Simulation summary

- Ga<sub>2</sub>AuPd<sub>2</sub> (#127): r²SCAN mean atomic volume 15.4 Å³ per atom
- TiNb2Ge2 (P4/mbm): r²SCAN formation energy from the elements -0.62 eV/atom
- ZnCd<sub>4</sub>Se<sub>3</sub>STe (#5): r²SCAN energy of mixing ΔE<sub>mix</sub> (reference states: Cd<sub>4</sub>ZnS<sub>4</sub>Te and Cd<sub>4</sub>ZnSe<sub>4</sub>Te, both in space group Imm2) 1.866 meV atom⁻¹
- Ba3Sc2NbO9 (P-3m1): BEEF-vdW D(E) averaged from about 0.4 eV below to about 0.4 eV above E<sub>F</sub> 0.571 states/eV per atom
- Mo<sub>2</sub>NbVO<sub>10</sub> (#99), O<sub>i</sub>[0] center, 28-atom simulation cell: r²SCAN D(E) averaged from about 0.4 eV below to about 0.4 eV above E<sub>F</sub> 0.020 states/eV per atom, cell spin magnetic moment 2 μ_B, maximum atom-resolved spin moment 0.717 μ_B, spin polarization P close to the Fermi level 66.15 %
- Li2ZnSi (F-43m): GGA-PBEsol lowest zone-center optical phonon frequency (negative if imaginary) 226.9 1/cm
- Rb2FeSe2O6 (R-3m), Ag substituting for Fe, 1 in 4: BEEF-vdW cell spin magnetic moment 13 μ_B, maximum atom-resolved spin moment 3.780 μ_B
- Cr2Ru (Fd-3m), neutral He interstitial, 24-atom cell, Ru-rich: GGA-PBEsol formation energy 5.03 eV
- Co<sub>5</sub>CrAs (#123), Cr<sub>As</sub>[0] center, 28-atom simulation cell: GGA-PBEsol D(E) averaged from about 0.4 eV below to about 0.4 eV above E<sub>F</sub> 1.136 states/eV per atom, spin polarization P close to the Fermi level -14.87 %, cell spin magnetic moment 3.952 μ_B, maximum atom-resolved spin moment 0.696 μ_B
- Ta2W4Mo (R-3m), Nb substituting for W (next to 3 Mo, 4 Ta and 7 W), 1 in 16: GGA-PBEsol substitutional energy 0.08 eV
- Pd3Ni4 (R3m): GGA-PBEsol D(E) averaged from about 0.4 eV below to about 0.4 eV above E<sub>F</sub> 1.500 states/eV per atom, spin polarization P close to the Fermi level -57.72 %, maximum atom-resolved spin moment 0.846 μ_B
- Rh<sub>2</sub>HfY<sub>2</sub> (#127), v<sub>Rh</sub>[0] center, 30-atom simulation cell: GGA-PBEsol D(E) averaged from about 0.4 eV below to about 0.4 eV above E<sub>F</sub> 0.807 states/eV per atom
- SnW<sub>2</sub>NbS<sub>8</sub> (#156), In<sub>W</sub> center (site 2 of 2), on 1 of 6 sublattice sites: r²SCAN+rVV10 D(E) averaged from about 0.4 eV below to about 0.4 eV above E<sub>F</sub> 0.340 states/eV per atom
- Ga<sub>2</sub>AgSe<sub>4</sub> (#111): r²SCAN+SOC D(E) averaged from about 0.4 eV below to about 0.4 eV above E<sub>F</sub> 0.419 states/eV per atom
- Zn<sub>3</sub>Cu<sub>2</sub>Rh<sub>2</sub> (#166): MS-PBEl D(E) averaged from about 0.2 eV below to about 0.2 eV above E<sub>F</sub> 0.457 states/eV per atom
- LaSeCl (#62): DFT-LDA calculated VBM–CBM gap 1.11 eV
- Pt<sub>6</sub>Mg<sub>2</sub>B (#123), Ar<sub>i</sub>[0] center, 36-atom simulation cell: r²SCAN+SOC D(E) averaged from about 0.4 eV below to about 0.4 eV above E<sub>F</sub> 0.455 states/eV per atom
- Rh<sub>4</sub>MoZr<sub>5</sub> (#123), (110) face, 4.7 Å slab: r²SCAN+SOC WF 3.81 eV
- InCu<sub>3</sub>Ag (#2), In<sub>Cu</sub>[0] center (site 4 of 4), 30-atom simulation cell: GGA-PBEsol D(E) averaged from about 0.4 eV below to about 0.4 eV above E<sub>F</sub> 0.298 states/eV per atom
- GaRh<sub>2</sub>YSi (#129): GGA-PBEsol mean atomic volume 16.6 Å³ per atom
- Al<sub>2</sub>InNP<sub>2</sub> (#44), (100) face, 5.6 Å slab: DFT-LDA conduction band minimum below the vacuum level 4.71 eV
- MgScZr2 (P4mm): r²SCAN+SOC (remark: doubtful: it includes the strain energy of another functional's geometry) formation energy from the elements -0.01 eV/atom
- CuPtBa<sub>2</sub> (#160), (11-20) face, 8.9 Å slab: r²SCAN D(E) averaged from about 0.2 eV below to about 0.2 eV above E<sub>F</sub> 0.790 states/eV per atom
- Al<sub>2</sub>Co<sub>8</sub>WTi (#156), Co<sub>Al</sub>[0] center (next to 3 Al, 12 Co and 1 Ti), 36-atom supercell, referenced to the pure elements: r²SCAN formation energy 0.91 eV